DFT results

Formula	Case	Functional	Remark	Result
Ru(dmpd)2 adsorbed on Ru(0001) precovered with 0.6 dmpd per nm²	1.59 nm² cell, dmpd: 2,4-dimethylpentadienyl	RPBE//rev-vdW-DF2	the same calculation in rev-vdW-DF2 missed its lab check on clean surfaces	adsorption energy (negative if bound) 1.42 eV; change in adsorption energy from the clean surface (positive if weaker) 0.47 eV
HfS2 (P-3m1) with N on 5.56% of the S sites (1.7×10²¹ cm⁻³)	bulk layered crystal, periodic array of neutral dopants, at the undoped r2SCAN+rVV10 lattice, no spin-orbit coupling	LAK on r2SCAN+rVV10 geometries	the same calculation in HSE06 missed its lab check	theoretical change in the band gap on doping (between the host-like band edges) 0.261 eV
diamond cubic silicon	substitutional Br dopant, defect charge +2, spin moment 1 μ_B, 1×10²⁰ defects per cm³, phonon-electron scattering not included	PBEsol (partly with r2SCAN force constants) + T-matrix and Boltzmann transport	the same calculation in r2SCAN missed its lab check on dopants that give free carriers; leaves out scattering by the defect's spin or reorientation; from a small supercell, whose images affect the defect strongly	mean phonon-defect scattering rate from the mass change alone (1 THz) 0.12 ns⁻¹; mean phonon-defect scattering rate from the mass change alone (1.5 THz) 0.80 ns⁻¹; mean phonon-defect scattering rate from the mass change alone (2 THz) 4.0 ns⁻¹; mean phonon-defect scattering rate from the mass change alone (3 THz) 110 ns⁻¹; mean phonon-defect scattering rate from the mass change alone (4 THz) 53 ns⁻¹; mean phonon-defect scattering rate from the mass change alone (6 THz) 37 ns⁻¹
reactant complex of the gas-phase protolysis Sc(MeCp)3 + N2H4 → Sc(NH2NH)(MeCp)2 + MeCpH	singlet; MeCpH: 1-methylcyclopentadiene	PBE0-D3(BJ)//ωB97X-D3(BJ)	not checked against measurements	enthalpy at 298 K relative to the separated reactants -64.2 kJ/mol